First-principles data

triclinic C₁₂H₈ClNO₅S (P1̄)
functional: r²SCAN+rVV10
n(N 2p) per atom summed over filled states: 1.8
nitrogen 2p band centre (filled states only, valence band top at zero): -7.71 eV
n(S 3p) per atom summed over filled states: 1.5
sulfur 3p band centre (filled states only, valence band top at zero): -7.47 eV
n(Cl 3p) per atom summed over filled states: 5.1
chlorine 3p band centre (filled states only, valence band top at zero): -2.71 eV

triclinic HfNa₂Ge₂O₇ (P1̄)
functional: r²SCAN shifted to the HSE06 gap
photon energy at which the direct absorption coefficient reaches 1 μm⁻¹: 5.97 eV
calculated optical absorption onset relative to E_g: 0.38 eV
photon energy at which the direct absorption coefficient reaches 10 μm⁻¹: 6.60 eV
direct optical absorption coefficient α at λ = 589 nm: 0.00 per μm
theoretical maximum power conversion efficiency of a 0.5 μm thick solar cell from direct absorption: 0.0 %